DFT results

[rev-vdW-DF2 on r²SCAN+rVV10 geometries] one H2 molecule on free-standing monolayer 1H-MoS2 with one S vacancy in the upper face (remark: r2SCAN+rVV10 missed its lab check on the few such cases measured; one such state, which may not be the lowest): energy relative to the free gas (dissociated and chemisorbed) = -0.216 eV
[r²SCAN+rVV10] one H2 molecule on a freestanding h-BN monolayer with one hydrogen-passivated nanopore (a six-atom hexagon removed, 6 rim atoms, one H per rim atom) (remark: r2SCAN+rVV10 missed its lab check on the few such cases measured): energy at the translocation transition state relative to the isolated gas species and membrane = 0.64 eV, physisorption energy (negative if bound) = -0.045 eV, through-plane migration barrier (physisorbed state → TS) = 0.68 eV
[rev-vdW-DF2 on r²SCAN+rVV10 geometries] one Ne atom on free-standing pristine monolayer 1T-PtSe2 (remark: r2SCAN+rVV10 missed its lab check on the few such cases measured; bonds of the sheet break open; may not be converged; partly strain, at r2SCAN+rVV10's lattice constant): energy at the translocation transition state relative to the isolated gas species and membrane = 5.38 eV, through-plane migration barrier (physisorbed state → TS) = 5.41 eV
[HSE06-D3(BJ) on r²SCAN+rVV10 geometries] one Ne atom on free-standing monolayer h-BN with a single B vacancy (remark: r2SCAN+rVV10 missed its lab check on the few such cases measured; partly strain, at r2SCAN+rVV10's lattice constant): energy at the translocation transition state relative to the isolated gas species and membrane = 3.09 eV, through-plane migration barrier (physisorbed state → TS) = 3.12 eV
[rev-vdW-DF2 on r²SCAN+rVV10 geometries] single CO molecule on suspended graphene with one H-terminated nanopore (one six-atom ring missing, one H on each of 6 rim atoms) (remark: r2SCAN+rVV10 missed its lab check on the few such cases measured; partly strain, at r2SCAN+rVV10's lattice constant): energy at the translocation transition state relative to the isolated gas species and membrane = 1.65 eV, through-plane migration barrier (physisorbed state → TS) = 1.83 eV
[HSE06-D3(BJ) on r²SCAN+rVV10 geometries] one Ar atom on free-standing monolayer h-BN with a four-atom hole (one N and its three neighbours) whose 6 rim atoms each carry one H (remark: r2SCAN+rVV10 missed its lab check on the few such cases measured; partly strain, at r2SCAN+rVV10's lattice constant): energy at the translocation transition state relative to the isolated gas species and membrane = 1.81 eV, through-plane migration barrier (physisorbed state → TS) = 1.93 eV
[rev-vdW-DF2 on r²SCAN+rVV10 geometries] one Xe atom on suspended graphene with a hexagonal hexavacancy whose 6 edge carbons are substituted with O (remark: r2SCAN+rVV10 missed its lab check on the few such cases measured; partly strain, at r2SCAN+rVV10's lattice constant): energy at the translocation transition state relative to the isolated gas species and membrane = 1.49 eV, through-plane migration barrier (physisorbed state → TS) = 1.67 eV
[HSE06-D3(BJ) on r²SCAN+rVV10 geometries] one Xe atom on free-standing monolayer h-BN with a six-atom hole (one ring) whose 6 rim atoms each carry one H (remark: r2SCAN+rVV10 missed its lab check on the few such cases measured; partly strain, at r2SCAN+rVV10's lattice constant): energy at the translocation transition state relative to the isolated gas species and membrane = 2.93 eV, through-plane migration barrier (physisorbed state → TS) = 3.12 eV
[HSE06-D3(BJ) on r²SCAN+rVV10 geometries] one Kr atom on free-standing graphene with a six-atom hole (one ring) (remark: r2SCAN+rVV10 missed its lab check on the few such cases measured; partly strain, at r2SCAN+rVV10's lattice constant): energy at the translocation transition state relative to the isolated gas species and membrane = 0.45 eV, through-plane migration barrier (physisorbed state → TS) = 0.62 eV
[RPBE-D3(0) on r²SCAN+rVV10 geometries] one He atom on free-standing monolayer h-BN with a four-atom hole (one N and its three neighbours) whose 6 rim atoms are replaced by O (remark: r2SCAN+rVV10 missed its lab check on the few such cases measured; partly strain, at r2SCAN+rVV10's lattice constant): energy at the translocation transition state relative to the isolated gas species and membrane = 0.146 eV, through-plane migration barrier (physisorbed state → TS) = 0.179 eV
[RPBE-D3(0) on r²SCAN+rVV10 geometries] one H2 molecule on free-standing monolayer 1H-WS2 with two S vacancies, one in each face and as close as they can be (remark: r2SCAN+rVV10 missed its lab check on the few such cases measured; one such state, which may not be the lowest): energy relative to the free gas (dissociated and chemisorbed) = -0.24 eV
[RPBE-D3(0) on r²SCAN+rVV10 geometries] single He atom on a pristine freestanding 1H-WS2 monolayer (remark: r2SCAN+rVV10 missed its lab check on the few such cases measured; partly strain, at r2SCAN+rVV10's lattice constant): energy at the translocation transition state relative to the isolated gas species and membrane = 6.01 eV, through-plane migration barrier (physisorbed state → TS) = 6.05 eV, energy barrier from the in-pore well to the highest point of the permeation path = 0.078 eV
[HSE06-D3(BJ) on r²SCAN+rVV10 geometries] one Ar atom on free-standing graphene with a six-atom hole (one ring) whose 6 rim atoms are replaced by N (remark: r2SCAN+rVV10 missed its lab check on the few such cases measured; partly strain, at r2SCAN+rVV10's lattice constant): energy at the translocation transition state relative to the isolated gas species and membrane = 0.67 eV, through-plane migration barrier (physisorbed state → TS) = 0.81 eV
[RPBE-D3(0) on r²SCAN+rVV10 geometries] one helium atom on suspended monolayer 1H-MoS2 with a single top-side sulfur vacancy (remark: r2SCAN+rVV10 missed its lab check on the few such cases measured; partly strain, at r2SCAN+rVV10's lattice constant): energy at the translocation transition state relative to the isolated gas species and membrane = 5.30 eV, barrier to pass through the sheet from its physisorption well on the upper side = 5.33 eV